Simulation summary

Crystal  Space group  System  Functional  Remark  Result
Mo2W7  P-3m1  -  LAK  -  average DOS within approximately ±0.2 eV of the Fermi level 0.349 states/eV per atom
Mn5Fe  P-62m  +1.12% shear strain between [11-20] and [1-100]  HISS  -  average DOS within approximately ±0.2 eV of the Fermi level 0.512 states/eV per atom; E(ε) − E(0) -73.47 meV atom⁻¹; shear stress component -15.43 GPa
rhombohedral gold tin antimonide AuSn₂Sb  No. 166  ε_biax = +3% in the (0001) plane  hybrid DFT (HSE06)  -  average DOS within approximately ±0.2 eV of the Fermi level 0.379 states/eV per atom; average electron speed at the Fermi level 10.62 10⁵ m/s; E(ε) − E(0) 5.551 meV atom⁻¹; mean in-plane normal stress in the tension-positive convention 0.613 GPa
RuCu3Ni2  P3m1  -  optB88-vdW  -  average DOS within approximately ±0.2 eV of the Fermi level 1.198 states/eV per atom; electron spin polarization in an energy window around EF -42.34 %; max. atomic spin moment ms 0.466 μ_B
trigonal titanium oxide Ti₆O  No. 162  ε_biax = +2% in the (112̄0) plane  BEEF-vdW  -  average DOS within approximately ±0.2 eV of the Fermi level 0.865 states/eV per atom; E(ε) − E(0) 8.454 meV atom⁻¹; mean in-plane normal stress in the tension-positive convention 4.229 GPa
tetragonal calcium magnesium gold silicide CaMgAu₂Si  No. 119  at the lattice parameters of CaMgAu₂Al  DFT (PBEsol)  -  average DOS within approximately ±0.2 eV of the Fermi level 0.535 states/eV per atom; intraband plasma frequency ωp (isotropic average) 5.279 eV; ab-plane unscreened plasma frequency 5.245 eV; unscreened plasma frequency along c 5.345 eV; (ρλ)_avg over directions 11.84 10⁻¹⁶ Ω m²; ρλ figure of merit for basal-plane transport 11.51 10⁻¹⁶ Ω m²
hexagonal TaRhRu intermetallic  No. 194  -  hybrid DFT (HSE06)  -  average DOS within approximately ±0.2 eV of the Fermi level 0.324 states/eV per atom; GH 99.66 GPa; Young's modulus E in the Hill approximation 267.4 GPa; elastic stiffness constant C11 482.7 GPa; elastic stiffness constant C12 247.5 GPa; elastic stiffness constant C13 139.1 GPa
MnCoIrSn  Pmmm  -  DFT (r2SCAN)  doubtful: it relaxed to a cell whose proportions differ from the given one's by over 8%  average DOS within approximately ±0.2 eV of the Fermi level 0.375 states/eV per atom; average electron speed at the Fermi level 3.868 10⁵ m/s; electron spin polarization in an energy window around EF 29.38 %; GH 70.93 GPa; Young's modulus E in the Hill approximation 187.0 GPa; max. atomic spin moment ms 3.771 μ_B
rhombohedral silver copper chloride AgCuCl₆  No. 148  -  PBEsol+SOC  -  average DOS within approximately ±0.2 eV of the Fermi level 0.877 states/eV per atom
trigonal AlInBSb₃  No. 156  -  DFT (r2SCAN)  -  average DOS within approximately ±0.2 eV of the Fermi level 0.070 states/eV per atom
β-CuPd  -  -  OFR2  -  average DOS within approximately ±0.2 eV of the Fermi level 0.964 states/eV per atom; average electron speed at the Fermi level 3.144 10⁵ m/s
trigonal Nb₄V₂Mo₃ intermetallic  No. 164  -  optB86b-vdW  -  average DOS within approximately ±0.2 eV of the Fermi level 0.987 states/eV per atom